First-principles data

crystal & case & method & remark & reaction energy (from the free gas and the empty glass, with the by-product removed to the gas, negative if favourable) [eV] \\
\hline
Si₅₂N₅₆H₁₆ model of Si-rich a-SiN:H with 13% hydrogen content & reaction Si-H + HF → Si-F + H2 of one molecule with one Si-H bond, attack at Si bearing 1 H and 3 N, leaving H attached to 1 Si, one 1.47 Å bond chosen as representative & rev-vdW-DF2 on r²SCAN+rVV10 geometries & the same calculation in r2SCAN+rVV10 missed its lab check on reaction energies; the glass is a bond-switching model & -1.23 \\